{"formula": "amorphous In-Ga oxide (In:Ga = 1:5)", "case": "Ga atom (with a share of the trapped electrons; neighbours O at 1.84, 1.91 and 1.97 Å; nearest metal Ga at 2.43 Å; 1.39 Å from the defect) at an O vacancy with one H 2.9 Å away (charge -1; as H on metal; the missing O was bonded to 4 Ga; the metals nearest to the vacant site are Ga at 1.4 Å, Ga at 1.5 Å, Ga at 2.4 Å, Ga at 3.5 Å and Ga at 3.8 Å)", "xc": "HSE06 on r²SCAN geometries", "remark": "such values missed their lab check; a learned potential made the glass; metals trap two of the electrons, and in HSE06 such forms are almost never as stable as charge +1; the sign means little, as η is near 1", "quadrupole coupling C_Q of ⁷¹Ga [MHz]": -25.1, "field-gradient asymmetry η": 0.91}
{"formula": "amorphous InGaO_x (In/Ga = 1/2)", "case": "Ga atom (bonded to 4 O; 3.70 Å from the defect) at an O vacancy (charge +2; the missing O was bonded to 2 In and 1 Ga; nearest metals Ga at 2.1 Å, In at 2.2 Å, In at 2.4 Å, Ga at 2.9 Å and Ga at 3.4 Å)", "xc": "HSE06 on r²SCAN geometries", "remark": "such values missed their lab check; a learned potential made the glass; the sign means little, as η is near 1", "quadrupole coupling C_Q of ⁷¹Ga [MHz]": -16.0}